Compound; Symmetry; Method; Result
KIr₂Sb₂; I4/mmm, No. 139; r2SCAN+rVV10; "density 8.97 g/cm³; energy above the convex hull of competing phases 40 meV per atom; cohesive energy 4.66 eV per atom; DOS(EF) 0.33 per eV per atom"
cubic disodium tungstate; -; r²SCAN; "density 5.20 g/cm³; energy above the convex hull of competing phases -78 meV per atom; cohesive energy 5.41 eV per atom"